{"formula": "Ca4HgPb2", "sg": "R-3m", "xc": "DFT (PBEsol)", "elastic constant C44 [GPa]": 22.53, "Poisson's ratio (Hill average)": 0.223, "longitudinal speed of sound in a polycrystal [km/s]": 3.334, "transverse speed of sound in a polycrystal [km/s]": 1.991, "elastic Debye temperature [K]": 208.6}